We ran dielectric-dependent PBE0 on the a-BaO/InAs interface (remark: a learned potential made the glass; this method failed its lab check) and found that its calculated Eg,ins is 3.697 eV.